amorphous phase of InGaZnO4 (270 K/ps quench), O atom (neighbours Ga at 1.84 Å (which has 4 O), Ga at 1.92 Å (4 O), In at 2.24 Å (5 O), In at 2.46 Å (6 O); 3.13 Å from the defect) at an O vacancy (charge +2; the missing O was bonded to 1 In, 1 Ga and 1 Zn; nearest metals Zn at 1.7 Å, In at 2.1 Å, Ga at 2.9 Å, Zn at 3.2 Å and Zn at 3.5 Å); r2SCAN meta-GGA (remark: such values missed their lab check; a learned potential made the glass; includes a lasting rearrangement of the glass); NQCC C_Q for ¹⁷O: -3.17 MHz; EFG asymmetry parameter η: 0.49